{"formula": "Pd3Cu3Sn2", "sg": "R-3m", "xc": "PBEsol", "density of states N(E) averaged over approximately EF ± 0.2 eV [states/eV per atom]": 0.343}
{"formula": "VO2", "sg": "P42/mnm, tetragonal", "case": "on the lattice of NbO2", "xc": "PBEsol", "density of states N(E) averaged over approximately EF ± 0.2 eV [states/eV per atom]": 0.671, "electron spin polarization in an energy window around EF [%]": 98.99, "maximum local spin moment [Bohr magnetons]": 0.881}
{"formula": "KScNb2O6", "sg": "I-42m", "xc": "PBEsol", "density of states N(E) averaged over approximately EF ± 0.2 eV [states/eV per atom]": 0.603}
{"formula": "NiAs-type AlAs", "sg": "P63/mmc", "xc": "PBEsol", "density of states N(E) averaged over approximately EF ± 0.2 eV [states/eV per atom]": 0.204, "mean Fermi velocity ⟨vF⟩ [10⁵ m/s]": 6.475}
{"formula": "Ag3Au3Sn2", "sg": "R-3m", "xc": "LDA (VWN)", "density of states N(E) averaged over approximately EF ± 0.2 eV [states/eV per atom]": 0.250}
{"formula": "cubic perovskite PbMoO3", "xc": "PBEsol+U", "density of states N(E) averaged over approximately EF ± 0.2 eV [states/eV per atom]": 0.407}
{"formula": "Ru3Co2Ni", "sg": "P4/mmm, tetragonal", "xc": "LDA", "density of states N(E) averaged over approximately EF ± 0.2 eV [states/eV per atom]": 1.656, "electron spin polarization in an energy window around EF [%]": -36.37, "maximum local spin moment [Bohr magnetons]": 1.235}
{"formula": "TaWMoP3", "sg": "Amm2, orthorhombic", "case": "+2.4% uniaxial strain along [100], other dimensions held", "xc": "PBE", "density of states N(E) averaged over approximately EF ± 0.2 eV [states/eV per atom]": 0.462, "E_strained − E_unstrained [meV/atom]": 11.79, "uniaxial stress σ (positive in tension) [GPa]": 10.12}